Calculated properties

Compound & Case & Functional & Remark & Core-level C 1s binding-energy shift (relative to C bonded to 2 C in gaseous hexyne) [eV] \\
\hline
SiO$_{2}$(101) (α-cristobalite, OSiMe3: 2.4 nm⁻², OH: 2.4 nm⁻²) & C atom (in a molecule with no bond to the surface; bonded to 2 C; one of 2 alike) of intact adsorbed 3-hexyne, adsorbed at a surface density of 0.61 × 10¹⁴ per cm² & HSE06 ΔSCF on r2SCAN+rVV10 geometries & not checked against measurements; one of several forms of this termination; at best metastable, as a reacted form is lower & -0.37 \\